Computed values

Within GGA-PBEsol, the 8-formula-unit perovskite CaTiO3 cell containing 2 H in interstitial positions and 1 vacant Ca site (lowest-energy configuration found, zero stress, space group P1, pseudocubic axes with a ≤ b ≤ c) (remark: not checked against measurements; the perovskite cell's tilts and polarity may come from its cation order) is found to have a mean metal–anion–metal bridging angle between octahedra of 152.3 ° and a max(abs(α − 90°), abs(β − 90°), abs(γ − 90°)) of 1.0 °.